First-principles data

Formula, Case, Theory, Remark, Result
a free-standing (-111) film of 6 cation layers cut from monoclinic (P21/c) Hf0.5Zr0.5O2, "Hf and Zr in alternate planes, bare, doped with 1 La for Hf and 1 interstitial H per 44 Å² cell, dopants in the outermost cation layer", one-shot HSE06 on r²SCAN+rVV10 orbitals and geometries, not checked against measurements; the k-mesh can miss a band edge, "ionization energy of the surface near the dopants 6.29 eV; ionization energy (IE) on the side opposite the dopants 7.59 eV; dopant-side electron affinity 1.16 eV; electron affinity (E_vac − EC), far face 2.46 eV; calculated band-gap energy (counting any surface states) 5.13 eV"
"slab model of the antipolar orthorhombic Pbca HfO₂ (100) surface (free-standing, 6 cation layers)", "indexed on a 10.0 × 5.2 × 5.0 Å cell, with 2 × (O replaced by NH) on each face per 26 Å² cell", r²SCAN+rVV10, not checked against measurements; sensitive to the arrangement of H; the k-mesh can miss a band edge, two-surface average ionization energy (IE) 5.59 eV; mean electron affinity of the two faces 1.90 eV; calculated band-gap energy (counting any surface states) 3.69 eV
a free-standing (111) film of 3 cation layers cut from polar orthorhombic (Pca21) ZrO2, "polar axis c, bare", one-shot HSE06 on r²SCAN+rVV10 orbitals and geometries, not checked against measurements; the k-mesh can miss a band edge, ionization potential of the positively poled surface 7.15 eV; ionization potential (IP) of the negative polar face 7.92 eV; electron affinity (positive polarization face) 2.24 eV; electron affinity (EA) on the face with negative polarisation charge 3.01 eV; calculated band-gap energy (counting any surface states) 4.90 eV
a free-standing (001) film of 16 cation layers cut from rutile (P42/mnm) GeO2, bare, r²SCAN+rVV10, not checked against measurements; the k-mesh can miss a band edge, two-surface average ionization energy (IE) 7.16 eV; mean electron affinity of the two faces 5.74 eV; calculated band-gap energy (counting any surface states) 1.41 eV
a free-standing (100) film of 6 cation layers cut from polar orthorhombic (Pca21) Hf0.5Zr0.5O2, "polar axis c, Hf and Zr in alternate planes, with 2 × (O replaced by 2 F) on each face per 26 Å² cell", one-shot HSE06 on r²SCAN+rVV10 orbitals and geometries, this method missed its lab check; the k-mesh can miss a band edge, ionization energy (IE) from the bulk VBM at the face with positive polarization charge 10.10 eV; ionisation energy I from bulk Ev at the surface with negative bound charge 10.22 eV
"freestanding (112̄0)-oriented α-Al₂O₃ (corundum structure, R3̄c) film 10 cation layers thick", "indexed on a 4.8 × 4.8 × 13.0 Å cell, bare", one-shot HSE06 on r²SCAN+rVV10 orbitals and geometries, this method missed its lab check; the k-mesh can miss a band edge, ionisation potential from the bulk valence band maximum averaged over the two faces 9.61 eV
free-standing (100) slab of polar orthorhombic (Pca21) ZrO₂ with 6 cation layers, "polar axis c, 1×2 cell, bare, doped with 1 Ge for Zr per 51 Å² cell, dopants in the second cation layer", one-shot HSE06 on r²SCAN+rVV10 orbitals and geometries, not checked against measurements; includes the doped film's leaving its phase; the k-mesh can miss a band edge, "ionization energy of the surface near the dopants 8.35 eV; ionization energy (IE) on the side opposite the dopants 8.40 eV; dopant-side electron affinity 3.20 eV; electron affinity (E_vac − EC), far face 3.24 eV; calculated band-gap energy (counting any surface states) 5.16 eV"
6-cation-layer unsupported (112) slab of anatase TiO₂ (space group I41/amd), "at +2% biaxial strain, bare", one-shot HSE06 on r²SCAN+rVV10 orbitals and geometries, not checked against measurements; the k-mesh can miss a band edge, two-surface average ionization energy (IE) 8.84 eV